Computed values

PBEsol gives Ta3NbPt12 (Fmm2) a ΔE$_f$ of -0.7 eV atom⁻¹.
PET-MAD-S 1.6 (machine-learned potential) predicts that ZnZr$_2$N (Cmcm, orthorhombic) has a bulk modulus B$_0$ of 133 GPa.
r2SCAN gives Ir$_2$Zr$_2$Ca (Fmmm, orthorhombic) (remark: doubtful) an a-axis lattice constant of 6.381 angstrom and a length of lattice vector b of 6.382 angstrom.
PBEsol gives Al$_3$Zr$_2$ (Fdd2, orthorhombic) a DOS within ~0.4 eV of E$_F$ of 0.590 states/eV per atom.
SevenNet-0 (machine-learned potential) gives Zn$_3$Fe$_3$Nb$_2$Zr$_4$ (C2/m, monoclinic) an isotropic shear modulus μ (Hill approximation) of 26.36 GPa, a VRH-averaged elastic modulus E of 74.49 GPa, an ω$_{max}$(Γ) of the simulation cell of 215.1 cm^-1, a ν$_{VRH}$ of 0.413, a polycrystalline longitudinal sound velocity of 4.839 km/s and a v$_t$ (polycrystal) of 1.861 km/s.
PBEsol gives a film with its surfaces parallel to the (11-20) planes of Pd$_2$YSb (~11 Å thick, indexed on the ordered crystal's axes, outermost Pd replaced by Ni) a mean nearest-neighbour distance of 2.678 angstrom, a vertical distance between the top and bottom atoms of 9.117 angstrom and a distance from a substituted site to the nearest host atom in the film of 2.535 angstrom.
HSE06 gives Al$_{25}$Sc$_2$Ti$_9$ (Cm, monoclinic) (dopants on nearby sites) (remark: doubtful: it includes the strain energy of another functional's geometry) a pair association energy (negative favors association) of 0.568 eV.
r2SCAN gives Ge8SSe3Te4 (Pm) a calculated largest gap near E$_F$ of 0.652 eV and a calculated electronic gap between occupied and empty levels of 0.652 eV.
r2SCAN predicts that substitutional Al on the B site (AlB) in CrB-type NbB (site fraction 1/14) has a DOS within ~0.4 eV of E$_F$ of 0.238 states/eV per atom.
HSE12s gives a (101)-oriented Al$_4$Pd$_5$Ta surface (P4/mmm, tetragonal) (film 8.7 angstroms in thickness) a calculated band gap of 0.0 eV.
PBEsol gives HfTa2WC4 (P2/m) a DOS within ~0.4 eV of E$_F$ of 0.315 states/eV per atom.
PET-OMat-S (machine-learned potential) gives a (100)-oriented Pd$_3$PtMg$_2$ surface (Cmmm, orthorhombic) (film 8.0 angstroms in thickness) a surface formation energy of 1.4 J m⁻².
optB88-vdW gives substitutional P on the Se site (PSe) in Bi$_2$Ni$_3$Se$_2$ (I2$_1$3, cubic) (site fraction 1/8) a DOS within ~0.4 eV of E$_F$ of 0.389 states/eV per atom.
r²SCAN+D3(BJ) predicts that a (100)-oriented KCsS surface (P4/nmm, tetragonal) (film 10.1 angstroms in thickness) has a calculated lowest direct bandgap of 2.259 eV.
HSE06 predicts that a film with its surfaces parallel to the (101) planes of NiPtTa$_4$ (~8 Å thick, outermost Ni replaced by Pd) has a work function of 4.6 eV.
r2SCAN predicts that a neutral Au vacancy (VAu) in AgAu$_2$Ba$_8$P (P2/m, monoclinic) (simulation box of 24 atoms) has a DOS within ~0.4 eV of E$_F$ of 0.930 states/eV per atom.
HSE06 predicts that a (11-20)-oriented Si$_4$C surface (R-3m, rhombohedral) (film 7.0 angstroms in thickness) has a work function of 4.5 eV.
HSE06 predicts that a (100)-oriented NiSrSi$_3$ surface (I4mm, tetragonal) (film 8.3 angstroms in thickness) (remark: doubtful: it includes the strain energy of another functional's geometry) has a surface formation energy of 1.0 J m⁻².
MACE-MPA-0 (machine-learned potential) gives substitutional Ni on the Pt site (NiPt) in PtTa$_4$ (I4/m, tetragonal) (site fraction 1/5) a substitution energy of 1.3 eV.
OFR2 predicts that BiLa$_4$AsPTe (P2/m, monoclinic) has a DOS within ~0.4 eV of E$_F$ of 0.351 states/eV per atom.
r2SCAN gives GaIn$_3$N$_2$As$_2$ (Cm, monoclinic) a volume per atom of 20 Å^3/atom.
LDA predicts that the (100) surface of SrPdNiSb2 (P4/nmm) (9.0 Å film) has a work function of 3.8 eV.
HSE06 predicts that a (110)-oriented AgPd$_2$Ca$_3$ surface (P4/mmm, tetragonal) (film 5.0 angstroms in thickness) (remark: doubtful: it includes the strain energy of another functional's geometry) has a surface formation energy of 0.6 J m⁻².
HSE12 predicts that a (001)-oriented In$_6$Pt$_4$Ba surface (I-42m, tetragonal) (film 5.0 angstroms in thickness) has a calculated band gap of 0.0 eV.
r2SCAN gives substitutional Bi on the Ag site (BiAg) in AlAgS$_2$ (P3m1, trigonal) (site fraction 1/9) a total spin magnetic moment of the cell of 2 μB and a largest atomic spin magnetic moment of 0.407 μB.
PBEsol predicts that substitutional Co on the Al site (CoAl) in YAP (AlYO$_3$) (site fraction 1/8) (remark: doubtful: two programs disagree under PBEsol) has a total spin magnetic moment of the cell of 4 μB and a largest atomic spin magnetic moment of 2.884 μB.
PBEsol predicts that Sn$_6$B$_3$O$_9$Br$_2$Cl (R3, rhombohedral) (remark: doubtful) has a CBM effective mass of 1.01 mₑ.
r²SCAN+D4 predicts that substitutional Ba on the Cs site (BaCs) (10-fold site) in CsPH (P1, triclinic) (site fraction 1/12) has a substitution energy of 0.1 eV.
HSE06 predicts that a neutral Al-on-Ta antisite (AlTa) in Al$_7$Ta (Fm-3m, cubic) (Al-rich environment, 64 atoms per supercell) (remark: doubtful: it includes the strain energy of another functional's geometry) has an E$_f$ of -0.6 eV.
PBEsol+D3(BJ) gives BiPbCsCl$_6$ (P312, trigonal) a CBM effective mass of 0.87 mₑ.
r²SCAN+rVV10 predicts that substitutional Ni on the vanadium site (Ni$_{\mathrm{V}}$) in scheelite-type VYO$_4$ (10% Ni-doped) (remark: doubtful: the cells may be in different spin or electronic states, so their differences needn't come from the stated change) has a total spin magnetic moment of the cell of 3 μB and a largest atomic spin magnetic moment of 1.475 μB.
PBEsol predicts that a (11-20)-oriented Al$_2$SrH$_2$ surface (P-3m1, trigonal) (film 9.0 angstroms in thickness) has a work function of 3.7 eV.